Q: What does WC give for BaMgGe (P4/nmm)?
A: The DOS near E_F (about ±0.2 eV) is 0.114 states/eV per atom.

Q: What does hybrid DFT (HSE06) give for CaLa2Ru (No. 123) (remark: doubtful)?
A: The mean Fermi velocity ⟨v_F⟩ is 3.372 10⁵ m/s.

Q: What does hybrid DFT (HSE06) give for CdFeSn (No. 129) (remark: doubtful: it includes the strain energy of another functional's geometry)?
A: The formation energy is 0.16 eV atom⁻¹.

Task: estimate the DFT (PBEsol) result for YScV2O8 (No. 82).
Answer: formation energy -2.99 eV atom⁻¹